Computed values

[HSE06 hybrid DFT] In₆P₂As₃Sb (space group P3m1), Sn incorporated on the P sublattice (Sn(P)) (site 1 of 2), site fraction 1/6: density of states within about 0.4 eV of the Fermi level = 0.374 states/eV per atom
[HISS] h-TiAl₂, Co incorporated on the Al sublattice (Co(Al)) (site 3 of 3), site fraction 1/24: density of states within about 0.4 eV of the Fermi level = 0.344 states/eV per atom
[HSE06 hybrid DFT] Cr3Si-type Ti₃Pt, Pb incorporated on the Ti sublattice (Pb(Ti)), site fraction 1/24: density of states within about 0.4 eV of the Fermi level = 0.761 states/eV per atom
[HSE06 hybrid DFT] Mg₂Rh₅AlB₂ (space group P4/mbm), Ni incorporated on the Rh sublattice (Ni(Rh)) (4-fold site), Ni doping level: 5% (remark: doubtful: differences from other cells or methods may come from unequal k-meshes, smearings or other settings): density of states within about 0.4 eV of the Fermi level = 0.214 states/eV per atom
[r2SCAN meta-GGA] Pt6NiZn2 (space group Fmmm), neutral Pt vacancy (next to 2 Ni, 8 Pt and 2 Zn), 27-atom cell (remark: doubtful: the cells may be in different spin or electronic states, so their differences needn't come from the stated change): density of states within about 0.4 eV of the Fermi level = 0.641 states/eV per atom, net spin moment of the cell = 4.287 μB
[PBEsol+D3(BJ)] pentamagnesium digallide (space group C2/c): density of states within about 0.4 eV of the Fermi level = 0.335 states/eV per atom
[optB88-vdW] Ta2GaC MAX phase (space group P63/mmc), Zn substituting for Ga, 1 in 8: density of states within about 0.4 eV of the Fermi level = 0.366 states/eV per atom
[optB88-vdW] TiZr2TaSe8 (space group C2/m), Br substituting for Se (site 1 of 4), 1 in 16: density of states within about 0.4 eV of the Fermi level = 0.361 states/eV per atom
[HSE06 hybrid DFT] PdAg₅Sn₂ (space group P3m1): density of states within about 0.4 eV of the Fermi level = 0.281 states/eV per atom
[r2SCAN meta-GGA] SrPd6Sb4 (space group P-6m2): density of states within about 0.4 eV of the Fermi level = 0.440 states/eV per atom
[HSEsol] Sr₃MgAg₈ (space group Cm), neutral Mg-on-Sr antisite defect (Mg(Sr)) (next to 12 Ag, 3 Mg and 1 Sr), supercell of 36 atoms: density of states within about 0.4 eV of the Fermi level = 0.400 states/eV per atom
[HSE06 hybrid DFT] Mn₂ZnC (space group P6₃/mmc), neutral Zn vacancy defect (Vac(Zn)), supercell of 32 atoms: density of states within about 0.4 eV of the Fermi level = 0.306 states/eV per atom, spin polarisation near the Fermi level = -10.25 %, net spin moment of the cell = 46.22 μB, largest spin moment on one atom = 3.100 μB
[HISS] Pd₅AgSi (space group P4/mmm), Pb incorporated on the Ag sublattice (Pb(Ag)), site fraction 1/4: density of states within about 0.4 eV of the Fermi level = 0.261 states/eV per atom
[r2SCAN+rVV10] D022 titanium trialuminide (space group I4/mmm), Pb incorporated on the Al sublattice (Pb(Al)) (site 1 of 2), site fraction 1/27: density of states within about 0.4 eV of the Fermi level = 0.399 states/eV per atom
[HSE06 hybrid DFT] La₄Ag₃Sn (space group I4/mmm), Bi incorporated on the Sn sublattice (Bi(Sn)), site fraction 1/4: density of states within about 0.4 eV of the Fermi level = 0.818 states/eV per atom
[BEEF-vdW] alpha-elemental tantalum, Na at a substitutional site (Na(Ta)), site fraction 1/32: density of states within about 0.4 eV of the Fermi level = 1.320 states/eV per atom